DFT results

| Compound | Space group | Case | Theory | Remark | Result |
|---|---|---|---|---|---|
| H2O3Si2 | Ccc2, No. 37 | - | HSE06 | - | computed lowest direct bandgap 8.52 eV |
| CaTa2O6 | Pbcn | (010) surface, against: InP | band alignment (HSE06, as a correction to r2SCAN) | about 0.6 eV more on a face of like energy | ΔE_c relative to InP (HSE06) 1.44 eV; HSE06 limiting barrier height from InP at the most stable surface 1.44 eV |
| IPd4PtZn | P4/mmm, No. 123 | - | r²SCAN | - | shear modulus of elasticity 33 GPa; modulus of elasticity 90 GPa |
| B2Cd2Rh5Si | Pmm2, No. 25 | ISPIN = 1 | r²SCAN | - | volume 13.2 Å^3/atom |
| C2Cd3O6 | P-1, No. 2 | - | r²SCAN | - | computed band-gap energy 2.61 eV |
| Co2NiSi6 | Immm, No. 71 | slab: large | RPBE | - | adsorption energy of atomic hydrogen at the GGA-RPBE level -0.21 eV |
| Ba5O4Te | Cmcm, No. 63 | - | r²SCAN | - | calculated density 5.48 g/cm3; E_hull (compound itself excluded from the hull) 130 meV per atom; cohesive energy (E_coh) 4.90 eV/atom |
| As16Bi8O35 | P1, No. 1 | - | r2SCAN+rVV10 | - | E_f -1.32 eV/atom |